According to LAK on r²SCAN geometries, Nb-substituted InGaZnO4 (R3m, 11.1% of the In sublattice, 1.4×10²¹ cm⁻³) (periodically doped crystal, Ga and Zn segregated by layer, neutral dopants in a C_s configuration, cell held at the pristine r2SCAN size and shape, no spin-orbit interaction) (remark: not checked against measurements; another form is close in energy, and other methods may prefer it) has a mean energy of the third-lowest majority-spin Nb d level in the conduction band (above the valence band edge) of 3.36 eV, a bottom of the third-lowest majority-spin Nb d level in the conduction band (above the valence band edge) of 3.34 eV, a top of the third-lowest majority-spin Nb d level in the conduction band (above the valence band edge) of 3.39 eV, a filling of the third-lowest majority-spin Nb d level in the conduction band of 0.0 % and a share on Nb of the third-lowest majority-spin Nb d level in the conduction band of 76 %.